DFT results

formula	symmetry	lab value	functional	remark	ΔEf [eV atom⁻¹]
Rb2SrCd2S4	C2/m	-	TM	doubtful: it includes the strain energy of another functional's geometry	-1.24
MoVN	No. 157	-	LDA	doubtful: it includes the strain energy of another functional's geometry	-0.93
Al5AgTi4	No. 123	-	PBEsol	-	-0.36
B1 AlAs	-	AlAs (zincblende, F-43m): formation enthalpy = -116.3 kJ/mol (300 K)	vdW-DF3-opt1	-	-0.25
Zn3Mg3GeSe8	No. 12	-	r²SCAN-L	doubtful: it includes the strain energy of another functional's geometry	-0.76
ZnCuPdSc	No. 216	-	MACE-MPA-0 (machine-learned potential)	-	-0.50
OsInO4	P21/c	-	HSE06	doubtful	-1.15
Fe4Ga3	I4/mmm	-	LDA	doubtful: it includes the strain energy of another functional's geometry	-0.06
Sc2GeS4	No. 166	-	rVV10	-	-0.88
Al2Ga3P3Sb2	No. 44	-	r²SCAN+D3(BJ)	-	-0.41
ZnMg2O3	No. 36	-	r2SCAN	-	-2.51
AgKSe	No. 63	-	r²SCAN+SOC	-	-0.79
WTiRh6	P-6m2	-	vdW-DF2	doubtful: it includes the strain energy of another functional's geometry	-0.32
PbCu2Te3	No. 44	-	SevenNet-0 (machine-learned potential)	doubtful: it relaxed to a cell whose proportions differ from the given one's by over 8%	-0.15
Rh3Sb	I4/mmm	-	PBEsol	-	-0.20
PdSr3Ba	No. 221	-	PBEsol	-	-0.25
ZnNaLiS2	No. 15	-	HSE06	-	-1.14
ZrSc4Zn	No. 123	-	PBEsol	-	-0.11
AlGa3P2Bi2	No. 5	-	PBEsol+D3(BJ)	-	-0.10
Au5Ta	No. 65	-	HSE06	-	0.09
CGeSi3	R3m	-	r2SCAN	-	0.36
CdLi2Br4	No. 111	-	MACE-MPA-0 (machine-learned potential)	-	-1.40
Cu4Ru	No. 166	-	r²SCAN+rVV10	-	0.14
Al4HgZn3Sr2	No. 38	-	SCAN	doubtful: it includes the strain energy of another functional's geometry	-0.39
V4Se3S5	No. 8	-	vdW-DF2	-	-0.86
Cu5MoNbTi	No. 123	-	PET-OMat-S (machine-learned potential)	-	0.07
Al9TaTi2	No. 69	-	r²SCAN+D3(BJ)	-	-0.43
NaLiMgTe2	I-4m2	-	PBEsol	-	-0.86
SnGeSi6	No. 8	-	HSE06	-	0.07
ScGaK2O4	No. 10	-	HSE06	-	-2.27
Ga3TeSe2	Cm	-	rVV10	-	-0.47
PdPtAgTa	No. 119	-	SevenNet-0 (machine-learned potential)	-	-0.30